zinc-blende GaAs (space group F-43m), C on As's site next to a vacancy of As, charge -1, spin 1/2, about C1 symmetry, nucleus: As with 4 Ga at 2.44 to 2.49 Å, 2.49 Å from the atom with the most spin by HSE06 (remark: this charge is never the stable one) => eQV_zz/h at the ⁷⁵As nucleus 23.5 MHz, asymmetry parameter η 0.70, net spin within the atom's Voronoi cell 0.057 electrons, s-orbital spin population in the atom's PAW sphere 0.005 electrons, atomic p spin population ρ<sub>p</sub> (PAW sphere) 0.022 electrons, N<sub>d</sub>↑ − N<sub>d</sub>↓ in the atom's PAW sphere 0.002 electrons